DFT results

Task: estimate the r2SCAN+U result for KZn2UCl8 (potassium zinc uranium chloride) (R-3, no. 148).
Answer: sizes of spin moments (with spin-orbit coupling, U) 2.62 μB and net spin moment (with spin-orbit coupling) 2.90 μB per formula unit

Task: estimate the r2SCAN+U result for LaScNpO6 (lanthanum scandium neptunium oxide) (P-31c, no. 163).
Answer: sizes of spin moments (with spin-orbit coupling, Np) 0.97 μB and net spin moment (with spin-orbit coupling) 0.94 μB per formula unit

Q: What does r2SCAN give for the Ta-Ni-Pt compound TaNi5Pt6 (Cmmm, no. 65)?
A: The sizes of spin moments (with spin-orbit coupling, Pt) is 0.18 μB and the net spin moment (with spin-orbit coupling) is 4.47 μB per formula unit.

Task: estimate the r2SCAN+U result for Y2MnSnO6 (yttrium manganese tin oxide) (R3, no. 146).
Answer: sizes of spin moments (with spin-orbit coupling, Mn) 4.18 μB

Task: estimate the r2SCAN result for the W-Mo-Fe compound WMo2Fe (Cmm2, no. 35).
Answer: sizes of spin moments (with spin-orbit coupling, Fe) 2.69 μB

Task: estimate the r2SCAN+rVV10 result for Rb2PaUSe6 (rubidium protactinium uranium selenide) (Fm-3m, no. 225).
Answer: sizes of spin moments (with spin-orbit coupling, U) 1.16 μB

Q: What does r2SCAN give for the V-Fe-Ir compound VFe4Ir (C2/m, no. 12)?
A: The sizes of spin moments (with spin-orbit coupling, V) is 1.70 μB, the sizes of spin moments (with spin-orbit coupling, Fe) is 2.84 μB, the sizes of spin moments (with spin-orbit coupling, Ir) is 0.67 μB and the net spin moment (with spin-orbit coupling) is 9.57 μB per formula unit.

Q: What does r2SCAN give for the Hf-Fe-Sn compound HfFe6Sn6 (P6/mmm, no. 191)?
A: The sizes of spin moments (with spin-orbit coupling, Fe) is 2.71 μB.

Task: estimate the r2SCAN+U result for RbK2NpCl6 (rubidium potassium neptunium chloride) (P2_1/c, no. 14).
Answer: sizes of spin moments (with spin-orbit coupling, Np) 3.57 μB and net spin moment (with spin-orbit coupling) 3.88 μB per formula unit

Q: What does r2SCAN+rVV10 give for NiFeTe2 (P-4m2)?
A: The sizes of spin moments (with spin-orbit coupling, Ni) is 0.00 μB, the sizes of spin moments (with spin-orbit coupling, Fe) is 3.03 μB and the net spin moment (with spin-orbit coupling) is 0.00 μB per formula unit.

Q: What does r2SCAN+rVV10 give for La2I5 (lanthanum iodide) (P2_1/m, no. 11)?
A: The sizes of spin moments (with spin-orbit coupling, La) is 0.19 μB.

Task: estimate the r2SCAN+U result for CrRhSnO6 (P42nm).
Answer: sizes of spin moments (with spin-orbit coupling, Cr) 2.05 μB, sizes of spin moments (with spin-orbit coupling, Rh) 0.60 μB and net spin moment (with spin-orbit coupling) 1.01 μB per formula unit

Q: What does r2SCAN+rVV10 give for RbCuPaTe3 (rubidium copper protactinium telluride) (Cmcm, no. 63)?
A: The sizes of spin moments (with spin-orbit coupling, Pa) is 0.97 μB.

Q: What does r2SCAN+U+rVV10 give for Tl3MnIn3Cl8 (R-3m)?
A: The sizes of spin moments (with spin-orbit coupling, Mn) is 4.52 μB and the net spin moment (with spin-orbit coupling) is 5.00 μB per formula unit.

Q: What does r2SCAN give for Gd5O10Te2Br3 (C2/m, no. 12)?
A: The sizes of spin moments (with spin-orbit coupling, Gd) is 6.82 μB.

Q: What does r2SCAN+U give for PbNi2F6 (P-31m)?
A: The sizes of spin moments (with spin-orbit coupling, Ni) is 1.75 μB.

Task: estimate the r2SCAN result for NiPt3B (nickel platinum boride) (R-3m, no. 166).
Answer: sizes of spin moments (with spin-orbit coupling, Ni) 1.14 μB

Task: estimate the r2SCAN+U result for CuMg2WO6 (copper magnesium tungsten oxide) (P2_1/c, no. 14).
Answer: sizes of spin moments (with spin-orbit coupling, Cu) 0.68 μB

Q: What does r2SCAN+U give for Ag2PbPuBr8 (silver lead plutonium bromide) (P-1, no. 2)?
A: The sizes of spin moments (with spin-orbit coupling, Pu) is 3.89 μB and the net spin moment (with spin-orbit coupling) is 3.87 μB per formula unit.

Task: estimate the r2SCAN result for Y4GaSn (C2/c).
Answer: sizes of spin moments (with spin-orbit coupling, Y) 0.20 μB and net spin moment (with spin-orbit coupling) 1.94 μB per formula unit

Task: estimate the r2SCAN+rVV10 result for Sr3GdSb3 (strontium gadolinium antimonide) (Cc, no. 9).
Answer: sizes of spin moments (with spin-orbit coupling, Gd) 7.06 μB

Q: What does r2SCAN+U give for Rb2AuPuO6 (rubidium gold plutonium oxide) (I4/mmm, no. 139)?
A: The sizes of spin moments (with spin-orbit coupling, Pu) is 0.95 μB.

Q: What does r2SCAN give for Na3Ag2SbO6 (C2/m)?
A: The sizes of spin moments (with spin-orbit coupling, Ag) is 0.39 μB.

Task: estimate the r2SCAN result for MnFe14Ir (Cmmm).
Answer: sizes of spin moments (with spin-orbit coupling, Mn) 3.45 μB, sizes of spin moments (with spin-orbit coupling, Ir) 0.66 μB and net spin moment (with spin-orbit coupling) 42.23 μB per formula unit